Simulation summary

C-type Y2O3, vanadium dopant on an yttrium site, charge -1, spin 3/2, on the Y site with 6 O at a mean 2.28 Å, about S6 symmetry, nucleus: V with 6 O at 2.27 Å, part of the defect and with the most spin by DD-PBE0 on HSE06 geometries (remark: transition-metal guests' couplings missed their lab check; the orbital term is left out, and may be large) => isotropic part of the ⁵¹V A tensor -131 MHz, vanadium-51 axial hyperfine parameter b (with A∥ = a + 2b) 6.55 MHz